First-principles data

When gaseous WBr4 (name: tungsten tetrabromide) is calculated with ωB97M-V without VV10//ωB97X-D3(BJ) (remark: not checked against measurements), the mean static electronic polarisability is 20.2 Å^3.

When SiF4(ads) on clean Ir(111) (undissociated, 0.98 molecules/nm²) is calculated with r²SCAN+rVV10 (remark: this method missed its lab check), the adsorption energy (negative if bound) is -0.35 eV.

We ran transition-state theory on r²SCAN+rVV10 on the reaction HfCp2Me2 → Hf(C5H5)2Me* + Me* (HfCp2Me2 = bis(cyclopentadienyl)dimethylhafnium) on bare TiN(100) (1.16 nm² cell, gas at 10 Pa) (remark: this method missed its lab check on sticking probabilities; the product can fall back, so it assumes a further step that takes 1 s) and found that its log10 of the net turnover frequency in s⁻¹ at 150 °C, neglecting competing reactions is -9.6, its log10 of the net turnover frequency in s⁻¹ at 250 °C, neglecting competing reactions is -10.3, its log10 of the net turnover frequency in s⁻¹ at 350 °C, neglecting competing reactions is -10.7 and its log10 of the net turnover frequency in s⁻¹ at 450 °C, neglecting competing reactions is -11.0.

When a vacancy on O's site in monoclinic HfO2 in P21/c (threefold O site, charge +2, no free-carrier scattering, averaged over directions) is calculated with PBEsol (partly with r²SCAN force constants) + T-matrix and Boltzmann transport (remark: the same calculation in r2SCAN missed its lab check on dopants that give free carriers; the defect's scattering is probably a little low; the host's anharmonic force constants fit less well than usual; a lower structure may have been missed; this charge state may not be the stable one), the κ_L at 300 K with 1 × 10¹⁷ defects/cm³ is 13.1 W/m-K, the phonon thermal conductivity at 300 K and a defect density of 1 × 10¹⁸ cm⁻³ is 13.1 W/m-K, the k_L (300 K, defect conc. 1e19 cm⁻³) is 12.8 W/m-K, the lattice thermal conductivity at 300 K for a defect concentration of 1 × 10²⁰ cm⁻³ is 10.8 W/m-K and the κ_ph (T = 300 K, n_def = 1 × 10²¹ cm⁻³) is 5.94 W/m-K.

We ran r²SCAN on orthorhombic NiSi in Pnma (r2SCAN cell and atomic positions, with c > a > b) and found that its average Fermi velocity is 7.54 ×10⁵ m/s.

We ran LAK ΔSCF on r²SCAN geometries on an In atom (neighbours O at 2.07, 2.15, 2.15, 2.27, 2.29 and 2.31 Å; nearest metal Zn at 3.17 Å) in amorphous In-Ga-Zn oxide (In:Ga:Zn = 2:2:1) (defect-free, quenched sample 5) (remark: not checked against measurements; a learned potential made the glass) and found that its In 3d XPS binding energy shift vs. the mean over In atoms in the defect-free film is -0.23 eV.

When a Ga atom (neighbours O at 1.82, 1.83, 1.86 and 1.89 Å; nearest metal Ga at 2.96 Å; 2.49 Å from the defect) at interstitial H (charge 0; as H on metal; nearest metals Ga at 1.8 Å, Ga at 2.5 Å, Ga at 2.5 Å, Ga at 2.8 Å and Ga at 3.0 Å) in am-Ga2O3 is calculated with LAK on r²SCAN geometries (remark: a learned potential made the glass; this form is never the stable one in HSE06), the s-like net spin within the atom's PAW radius is -0.004 electrons, the l = 1 projected spin population in the atom's PAW augmentation sphere is -0.007 electrons and the atomic d spin population ρ_d within the PAW radius is 0.000 electrons.

We ran r²SCAN ΔSCF on r²SCAN+rVV10 geometries on a Br atom (bonded to Ti, and to Ru of the surface; one of 4 alike) of intact adsorbed TiBr4 on clean RuAl(110) (surface concentration Γ = 1.00 nm⁻²) (remark: its lab check passed, but had no case like this; partly dissociated, with a bond stretched by over 18%; at best metastable, as a reacted form is lower) and found that its Br 3d5/2 core-level binding energy relative to E_F (calibrated against one experimental peak) is 68.85 eV.

We ran r²SCAN on an O atom (of a hydroxyl; neighbours Ga at 2.06 Å (which has 5 O), Zn at 2.07 Å (4 O), In at 2.36 Å (5 O); H at 0.976 Å; 0.98 Å from the defect) at an O vacancy holding two H (charge +2; as one H on metal and a hydroxyl; the missing O was bonded to 1 In, 1 Ga and 1 Zn; nearest metals Ga at 2.1 Å, Zn at 2.5 Å, In at 2.7 Å, Zn at 3.3 Å and Ga at 3.5 Å) in a-In–Ga–Zn–O with cation ratio In:Ga:Zn = 1:3:6 (remark: such values missed their lab check; a learned potential made the glass) and found that its ¹⁷O QCC (C_Q) is -5.58 MHz and its η (EFG) is 0.54.

When the reaction cyclo[C(CHCH2)CHCHCHCH]* → cyclo[C(CCH2)CHCHCHCH]* + H* on Ru/Si-terminated CsCl-type RuSi(110) is calculated with r²SCAN+rVV10//rev-vdW-DF2 (remark: the same calculation in rev-vdW-DF2 missed its lab check; the barrier may be too low, as DFT didn't follow the whole path), the forward barrier E_a,fwd, referenced to the adsorbed reactant is 1.33 eV.

We ran RPBE//r²SCAN+rVV10 on the etch step *ZnF2 + *O + HF(g) + H2O(g) → *ZnF2-F + *O-H + H2O(g) (HF splitting its H-F bond over ZnF2 and O, with H2O as the proton's relay) on fluorinated wurtzite ZnO(0001), with 5.6 bridging F per nm² (1.08 nm² slab cell) (remark: not checked against measurements; other bonds change too; the polar slab has an unscreened field; the product isn't quite the equation's) and found that its net reaction energy including product desorption, relative to the separated reactants is -0.19 eV, its energy of the adsorbed product state with respect to the separated reactants is -0.76 eV and its product desorption energy is 0.56 eV.

When the reaction Si-CH3 + H2 → Si-H + CH4 of one molecule with one Si-CH3 bond in organosilicate glass (SiCOH) with one methyl group to each Si (modelled as Si22C22O33H66) (at one 1.84 Å bond picked as typical, with the attacked Si bonded to 3 O and 1 C, and the leaving C to 3 H and 1 Si at angles of 111°, 111° and 111° to the bond) is calculated with rev-vdW-DF2 on r²SCAN+rVV10 geometries (remark: barely checked against measurements; the glass is a bond-switching model; other bonds change too; probably about 0.2 eV too low, to judge by coupled cluster on molecules), the saddle-point energy (isolated molecule + pristine glass taken as zero) is 2.96 eV and the barrier to reaction from the molecule's energetically most favourable state beside the bond is 3.08 eV.

When an O atom (neighbours Ga at 1.83 Å (which has 4 O), Ga at 1.87 Å (4 O), Ga at 2.02 Å (6 O); 3.39 Å from the defect) at an O vacancy (charge +2; the missing O was bonded to 1 In and 2 Ga; nearest metals Ga at 2.6 Å, In at 2.7 Å, Ga at 3.1 Å, Ga at 3.3 Å and Zn at 3.4 Å) in amorphous In-Ga-Zn oxide (In:Ga:Zn = 1:4:1) is calculated with r²SCAN ΔSCF (remark: not checked against measurements; a learned potential made the glass; includes a lasting rearrangement of the glass; without the cell's charged background, about 0.2 eV higher per unit of positive charge), the O 1s XPS binding energy shift vs. the mean over O atoms in the defect-free film is 0.17 eV.

We ran r²SCAN+rVV10//rev-vdW-DF2 on dissociation of adsorbed C2H6 into 2 adsorbed CH3 on Ru(10-11) (remark: not checked against measurements) and found that its ΔE_rxn (species adsorbed separately) is -0.94 eV.

We ran LDA on vacancy-compensated Ca-doped Pca2₁ HfO2, Ca on 6.25% of cation sites and vacancies on 3.12% of O sites ((001)-oriented film at -2% biaxial strain, single Hf30Ca2O62 special quasirandom structure) (remark: not checked against measurements) and found that its mean static k value at fixed strain is 20.0, its ε_zz^S (static, z along the film normal) is 21.7, its direction-averaged optical permittivity is 5.04, its static dielectric tensor component ε_11 at fixed strain, with 1 along the long axis a is 17.8, its strain-clamped static dielectric constant ε_bb is 20.4 and its static dielectric constant parallel to the polarization axis c at constant strain is 21.7.

When the gas-phase reaction BH2(iBu) → BH2 + iBu is calculated with a collision-limit estimate on r²SCAN-D4//PBE0-D3(BJ) (remark: not checked against measurements), the upper bound on log10(k∞/s⁻¹) at 200 °C is -25.7, the upper bound on log10(k∞/s⁻¹) at 300 °C is -17.9 and the upper bound on log10(k∞/s⁻¹) at 400 °C is -12.5.